TM gives Al₃SbAs₂ (P3̄m1, No. 164) (ordered, space group P3̄m1, 33% unlike pairs) a near-Fermi-level density of states (DOS, window half-width ≈ 0.4 eV) of 0.301 states/eV per atom.
DFT (LDA) predicts that Ga (R3̄m, No. 166) (ε_biax = -0.75% in the (0001) plane) has a near-Fermi-level density of states (DOS, window half-width ≈ 0.4 eV) of 0.269 states/eV per atom.
optPBE-vdW gives monoclinic MoTe₂ a near-Fermi-level density of states (DOS, window half-width ≈ 0.4 eV) of 0.363 states/eV per atom.
DFT-PBEsol gives Sc₄Co₂PdZn (R3̄m, No. 166) (collinear AFM, moments changing sign from one (0001) plane to the next) a near-Fermi-level density of states (DOS, window half-width ≈ 0.4 eV) of 0.680 states/eV per atom and an energy relative to the ferromagnetically initialized state of 0.00 meV per Co atom.
DFT-PBEsol predicts that V₇W₅ (Cmmm, No. 65) has a near-Fermi-level density of states (DOS, window half-width ≈ 0.4 eV) of 1.014 states/eV per atom.
HSE12 gives Au₆In₅Bi (R32, No. 155) (+1.5% uniaxial strain parallel to [11̄00]) a near-Fermi-level density of states (DOS, window half-width ≈ 0.4 eV) of 0.296 states/eV per atom, a total energy per atom referenced to zero strain of 0.218 meV per atom and a σ (uniaxial, tension positive) of 0.351 GPa.
r2SCAN+D3(BJ)-ATM gives Ti₂W₁₀Al₃Cu (Fmm2, No. 42) (ε_biax = +4.5% in the (001) plane) a near-Fermi-level density of states (DOS, window half-width ≈ 0.4 eV) of 0.733 states/eV per atom, a total energy per atom referenced to zero strain of 88.84 meV per atom and a mean in-plane stress σ∥ (positive = tensile) of 19.29 GPa.
DFT-HSE06 gives Hf4FeZn3 (P4/mmm) (spins ferromagnetic) a near-Fermi-level density of states (DOS, window half-width ≈ 0.4 eV) of 0.339 states/eV per atom, a near-EF spin polarization of 13.50 % and a maximum local spin moment of 1.872 μB.